crystal  case  functional  interatomic distance R(Ir-O) for the bond cleaved during the reaction [Å]  Ir-O MBO (bond broken on reaction)  interatomic distance R(Si-Cl) for the bond cleaved during the reaction [Å]  Si-Cl MBO (bond broken on reaction)  iridium–chlorine distance for the bond that the reaction forms [Å]  Ir–Cl Mayer BO (bond made in the reaction)
transition state of the gas-phase ligand exchange Ir(acac)(CO)2 + SiCl4 → IrCl(CO)2 + SiCl3OC(CH3)(CHC(CH3)(O))  singlet path, step 2 of 2; acac: acetylacetonate  ωB97X-D3(BJ)  2.25  0.15  2.35  0.65  2.37  0.54